Simulation summary

Calculations on monoclinic rubidium neptunium sulfide RbNp2S4 (space group P2/m, no. 10) with r2SCAN+rVV10 yield a ΔE_f of -1.9 eV/atom. With r2SCAN shifted to the HSE06 gap, we obtain for KCa3SbO6 (space group R-3c) a threshold energy for direct absorption of 1 per micrometer of 5.11 eV, a computed energy difference ΔE (absorption onset minus band gap) of 0.31 eV, a threshold energy for direct absorption of 10 per micrometer of 5.89 eV, a linear absorption coefficient (direct transitions, 589 nm) of 0.00 per μm and an ideal solar cell efficiency for a 0.5 μm thick absorber with direct absorption only of 0.0 %. With r2SCAN, we obtain for cubic manganese silicide Mn3Si (space group Pm-3n, no. 223) a ΔE_f of -0.2 eV/atom. As measured, Mn3Si (cubic, Fm-3m) has a formation enthalpy of -110.5 kJ/mol (298 K). Calculations on orthorhombic yttrium palladium arsenide Y3Pd4As4 (space group Immm, no. 71) with r2SCAN (remark: metallic, and in good metals electrons carry most of the heat) yield a B/G of 2.41, a longitudinal elastic wave velocity (v_l) of 4.76 km/s, a transverse sound velocity of 2.46 km/s, a Debye velocity of 2.75 km/s, a T_D of 308 K and a minimum lattice thermal conductivity κ_min of 0.76 W/mK. Calculations on Rb2LiGaBi2 (space group Ibam) with r2SCAN+rVV10 yield a hole effective mass along a of 0.27 m₀, an effective mass of holes in the c direction of 0.56 m₀ and a hole effective mass along the b axis of 12 m₀. With r2SCAN+rVV10, we obtain for monoclinic ruthenium copper antimonide RuCuSb6 (space group C2/m, no. 12) a mean Bader basin volume V_Bader of Ru of 19.6 Å^3, a mean Bader basin volume V_Bader of Cu of 14.9 Å^3 and a mean Bader basin volume V_Bader of Sb of 27.6 Å^3. Calculations on cubic Rb3AsS3 (space group P213, no. 198) with r2SCAN+rVV10 yield an energy above the ground-state hull of 0.0 meV/atom, a cohesive energy of 3.23 eV/atom and a mass density of 3.13 g/cc. With r2SCAN, we obtain for Lu3CmS6 (space group P21/m) a computed minimum direct band gap of 1.41 eV. With r2SCAN+rVV10, we obtain for Ba2Au3GaSb4 (space group P-4m2) a 4p orbital population per Ga atom (occupied states) of 2.1, a 5s orbital population per Sb atom (occupied states) of 1.7, an E_F-referenced center of mass of the occupied Sb 5s partial DOS of -9.62 eV, a 5p orbital population per Sb atom (occupied states) of 3.8 and an E_F-referenced center of mass of the occupied Sb 5p partial DOS of -3.35 eV. Calculations on WRuB4 (space group P-6m2) with r2SCAN yield an ω_p of 5.10 eV, a Fermi velocity v_F (rms) of 5.32 ×10⁵ m/s, a ρ_0λ product of 10.7 ×10⁻¹⁶ Ω m², a lowest Drude plasma frequency of 3.68 eV, an ω_p,max of 7.14 eV and a ρλ product along the best axis of 6.03 ×10⁻¹⁶ Ω m². Calculations on monoclinic barium indium selenide Ba2InSe4 (space group P21/m, no. 11) with r2SCAN+rVV10 yield a density of states at the Fermi level of 0.071 per eV per atom. Calculations on C20H30N2O6P2 (space group P-1) with r2SCAN+rVV10 shifted to the HSE06 gap yield a threshold energy for direct absorption of 1 per micrometer of 4.49 eV, a computed energy difference ΔE (absorption onset minus band gap) of 0.08 eV, a threshold energy for direct absorption of 10 per micrometer of 4.54 eV, a linear absorption coefficient (direct transitions, 589 nm) of 0.00 per μm and an ideal solar cell efficiency for a 0.5 μm thick absorber with direct absorption only of 0.0 %.